First-principles data

We ran PBEsol on the sulfur–vacancy pair moving on the oxygen sublattice in zinc monoxide (ZnO) (path: the lowest for long-range travel within one plane, charge +2) (remark: not checked against measurements) and found that its activation energy for migration is 1.38 eV.
When diffusion of the pair of substitutional W and a vacancy on Si sites along the (011) twin boundary in MnP-type NiSi is calculated with r2SCAN (remark: not checked against measurements; a path might leave an antisite behind), the activation energy for migration along [100] is 1.76 eV, the activation energy for migration along [01-1] is 1.76 eV, the excess migration barrier over bulk for the easiest direction is 0.51 eV and the migration barrier in the easiest direction minus the bulk's, plus the segregation energy is -0.14 eV.
When vacancy-mediated palladium diffusion in tungsten silicide (WSi2) (I4/mmm, tetragonal) (on W's site, paired with a vacancy of W) is calculated with PBEsol on r²SCAN geometries (remark: not checked against measurements; an upper bound; activation energies built on it missed their lab check), the migration energy in the (001) plane is 6.74 eV, the upper bound on the 3D migration barrier is 7.72 eV and the highest saddle-point energy for solute jumps, relative to the most stable solute–vacancy pair is 3.08 eV.
We ran optB86b-vdW on r²SCAN geometries on Cd_{i} diffusion in zirconium boride (ZrB2) (P6/mmm, hexagonal) (remark: not checked against measurements; a lower path may be missing) and found that its Em along [001] is 4.73 eV, its upper bound on the 3D migration barrier is 4.77 eV and its migration barrier for purely interstitial diffusion, without occupying a host lattice site is 0.19 eV.
When Cd_{i} diffusion in titanium carbosilicide (Ti3SiC2) (P63/mmc, hexagonal) is calculated with r2SCAN (remark: not checked against measurements), the migration energy in the (001) plane is 0.59 eV and the transition-state solution energy of Cd, highest saddle, vs. elemental bulk Cd is 2.92 eV.
We ran HSE06 on In migration by the vacancy mechanism in wurtzite BeO (P63mc) (path: the lowest for long-range travel within one plane, on Be's site, paired with a vacancy of Be, charge -1) (remark: not checked against measurements) and found that its activation energy for migration is 2.16 eV.
We ran optB86b-vdW on r²SCAN geometries on W_{i} diffusion in nickel disilicide (NiSi2) (Fm-3m, cubic) (remark: not checked against measurements) and found that its migration barrier in all three dimensions is 5.09 eV and its transition-state solution energy of W, highest saddle, vs. elemental bulk W is 5.94 eV.
When vacancy-mediated indium diffusion in hafnium metal (Hf) (P63/mmc, hexagonal) (on Hf's site, paired with a vacancy of Hf) is calculated with r2SCAN (remark: not checked against measurements), the migration energy in the (001) plane is 1.10 eV, the upper bound on the 3D migration barrier is 1.13 eV, the highest saddle-point energy for solute jumps, relative to the most stable solute–vacancy pair is 1.10 eV and the impurity–vacancy binding energy (positive if attractive) is 0.12 eV.
When vacancy-mediated niobium diffusion in tungsten hemicarbide (W2C) (P-31m, trigonal) (on W's site, paired with a vacancy of W) is calculated with RPBE on r²SCAN geometries (remark: not checked against measurements; activation energies built on it missed their lab check), the migration barrier in all three dimensions is 3.03 eV and the highest saddle-point energy for solute jumps, relative to the most stable solute–vacancy pair is 2.93 eV.
When Rh migration by the interstitial mechanism in Ta4N5 (I4/m) is calculated with r2SCAN (remark: not checked against measurements), the Em along [001] is 4.30 eV, the upper bound on the 3D migration barrier is 4.40 eV and the transition-state solution energy of Rh, highest saddle, vs. elemental bulk Rh is 7.33 eV.
When vacancy-mediated nickel diffusion in rhodium monosilicide (RhSi) (Pnma, orthorhombic) (on Si's site, paired with a vacancy of Si, axes b < a < c) is calculated with PBEsol on r²SCAN geometries (remark: not checked against measurements; activation energies built on it missed their lab check), the Em along [010] is 0.40 eV, the upper bound on the 3D migration barrier is 1.78 eV and the highest saddle-point energy for solute jumps, relative to the most stable solute–vacancy pair is 0.26 eV.
When diffusion of the pair of substitutional S and a vacancy on Rh sites along the Σ5 (310)[001] symmetric tilt grain boundary in CsCl-type RhAl is calculated with RPBE (remark: not checked against measurements), the activation energy for migration along [001] is 1.81 eV.
When Pd_{i} diffusion in cuprite red copper oxide (path: the lowest for long-range travel, charge 0) is calculated with r2SCAN (remark: not checked against measurements), the activation energy for migration is 0.33 eV.
When vacancy-mediated scandium diffusion in columbium (Nb) (Im-3m, cubic) (on Nb's site, paired with a vacancy of Nb) is calculated with RPBE on r²SCAN geometries (remark: not checked against measurements), the migration barrier in all three dimensions is 0.64 eV, the highest saddle-point energy for solute jumps, relative to the most stable solute–vacancy pair is 0.25 eV and the impurity–vacancy binding energy (positive if attractive) is 0.48 eV.
When vacancy-mediated titanium diffusion in ruthenium monosilicide (RuSi) (Pm-3m, cubic) (on Si's site, paired with a vacancy of Si) is calculated with PBEsol on r²SCAN geometries (remark: not checked against measurements; activation energies built on it missed their lab check), the migration barrier in all three dimensions is 3.86 eV and the highest saddle-point energy for solute jumps, relative to the most stable solute–vacancy pair is 3.86 eV.
We ran r2SCAN on vacancy-mediated gold diffusion in AlSc (Pm-3m, cubic) (on Al's site, paired with a vacancy of Al) (remark: not checked against measurements; the whole cell distorts, so it may depend on the cell's size; an upper bound; activation energies built on it missed their lab check) and found that its migration barrier in all three dimensions is 2.77 eV and its highest saddle-point energy for solute jumps, relative to the most stable solute–vacancy pair is 1.86 eV.